Calculated properties

Formula	Symmetry	System	Method	Remark	Result
Ba2Sc2O2Te3	C2/m, No. 12	-	DFT (r2SCAN)	-	average Sc nearest-neighbor distance 1.882 Å
MgV5Ru6	-	slab cut parallel to the (001) plane, thickness ≈ 13 Å, indexed as {110} in the underlying cubic cell, Fe substituted for the outermost Ru	DFT (r2SCAN)	doubtful	DOS within ~0.2 eV of EF 0.731 states/eV per atom; degree of spin polarisation around EF -23.63 %; maximum local spin moment 2.617 μ_B
Fr2LaAgBr6	Fm-3m	neutral Br vacancy, 40-atom cell	DFT (r2SCAN)	-	total spin moment ms of the cell 1 μ_B; maximum local spin moment 0.335 μ_B
Rb3RhCl5F	Cm, No. 8	-	hybrid DFT (HSE06)	-	ΔHf -1.77 eV per atom
Mn2Cl2BrI	Cm, No. 8	-	rVV10	-	maximum local spin moment 4.472 μ_B
WSn3S5Se3	Cm	P substituting for S (site 1 of 3), 1 in 10	r2SCAN+SOC	doubtful: it includes the strain energy of another functional's geometry	substitution energy E_sub 1.52 eV
AgAuLiPO4	I-4	-	DFT (r2SCAN)	-	mass per unit volume 6.860 g/cm^3; mean NN distance 1.808 Å; a-axis length 4.916 Å; c 8.149 Å; average distance from Ag to its 4 nearest neighbors 2.435 Å; average distance from Au to its 4 nearest neighbors 2.384 Å
Co3PtNi2	I4_1/amd, No. 141	-	DFT (r2SCAN)	-	volume 11.6 A^3/atom
Mg6InGa5(010) slab	C2/m, No. 12	12.9-Å-thick slab	DFT (r2SCAN)	-	computed energy band gap 0.00 eV
Mg2Cd3STe4(010) slab	Cm, No. 8	6.7-Å-thick slab	WC	doubtful: it includes the strain energy of another functional's geometry	E_surf 0.41 J/m2
Ca3La3Pd4	C2	Li substituting for Pd (site 1 of 3), 1 in 12	MACE-MPA-0 (machine-learned potential)	-	substitution energy E_sub 1.84 eV
Ba2AgO4	I4/mmm, No. 139	-	r2SCAN-L	-	volume 16.3 A^3/atom
HfZn3Ga3	R-3m, No. 166	nickel substitutional on zinc (Ni_Zn), dopant: Ni, 16.7%	DFT (LDA)	-	DOS within ~0.4 eV of EF 0.473 states/eV per atom
zinc bromide (ZnBr2)	I-42d, No. 122	(110) surface plane, 10.2-Å-thick slab	DFT (LDA)	doubtful: it includes the strain energy of another functional's geometry	E_surf 0.38 J/m2
RbAuS2	P4/mbm, No. 127	-	DFT (PBEsol)	-	single-crystal elastic constant C33 112.0 GPa; single-crystal elastic constant C44 10.01 GPa; Poisson's ratio (Hill) 0.285; longitudinal wave velocity of the polycrystalline aggregate 2.818 km/s; transverse wave speed cT in a polycrystalline solid 1.544 km/s; θD^el 173.0 K
InAl3N4	P21	neutral Al-on-In antisite, 32-atom cell	DD-PBE0	-	computed maximum bandgap in the neighbourhood of the Fermi energy 4.418 eV; computed E_gap (HOMO-LUMO) 4.418 eV
Ga4N2PAs	Pm	-	DFT (PBEsol)	-	DOS within ~0.4 eV of EF 0.101 states/eV per atom
Ca3SiS	Imma, No. 74	-	MACE-MPA-0+D3(BJ) (machine-learned potential)	-	ΔHf -1.03 eV per atom
BaCa2Mg2In2	R-3m	(11-20) surface, 5.1 Å film	hybrid DFT (HSE06)	doubtful: it includes the strain energy of another functional's geometry	E_surf 0.60 J/m2
VW2Si6(110) slab	I4/mmm, No. 139	6.7-Å-thick slab	hybrid DFT (HSE06)	-	computed energy band gap 0.00 eV
Mg6TeSe5	C2/m, No. 12	-	DFT (r2SCAN)	doubtful	harmonic mean of the directional hole effective masses 0.661 mₑ
SnSSe	C2/c, No. 15	nanosheet, layer count 2	rVV10	-	conduction band minimum below the vacuum level 5.56 eV
β-magnesium molybdate	-	nickel substitutional on molybdenum (Ni_Mo) (site 2 of 2), on 1 of 4 sublattice sites	PBEsol+SOC	-	total spin moment ms of the cell 3.996 μ_B; maximum local spin moment 1.127 μ_B; largest absolute orbital contribution to an atom's magnetic moment 0.074 μ_B
La4SnAsS2	P2/m	Pb substituting for As, 1 in 4	DFT (r2SCAN)	-	DOS within ~0.4 eV of EF 0.335 states/eV per atom